Task: estimate the DFT-PBE result for orthorhombic NbSi6Ti2 (C222, orthorhombic) (+1.5% [010] uniaxial strain).
Answer: longest distance from Si to its first shell of neighbours 3.314 Å and mean transverse strain -0.176 %

Task: estimate the DFT (r2SCAN) result for monoclinic GeO6SiTi (P2, monoclinic) (-2% [010] uniaxial strain).
Answer: longest distance from Si to its first shell of neighbours 1.618 Å and mean transverse strain 0.870 %

Task: estimate the DFT-PBE result for monoclinic C6Si2Ta7W (Cm, monoclinic) (+0.8% [001] uniaxial strain).
Answer: longest distance from Si to its first shell of neighbours 2.608 Å and mean transverse strain -0.260 %

Q: What does DFT-PBEsol give for orthorhombic GeO6Si2 (C222, orthorhombic)?
A: The longest distance from Si to its first shell of neighbours is 1.620 Å.